At the r2SCAN+rVV10+SOC level, hexagonal LaAuAl [No. 189] (lattice fixed to that of LaNiAl) shows a calculated electronic band gap of 0.0 eV.
At the PBEsol level, monoclinic CuCdGaS$_3$ [No. 8] (remark: without LO-TO splitting) shows a maximum zone-center phonon frequency (no LO-TO splitting) of 365 cm^-1.